Computed values

[r²SCAN+rVV10] Si2N2H3Cl13 (P1, #1): net magnetization = 0.00 μ_B/atom
[r2SCAN] MgZrNi2Bi2 (P-4m2, #115): net magnetization = 0.00 μ_B/atom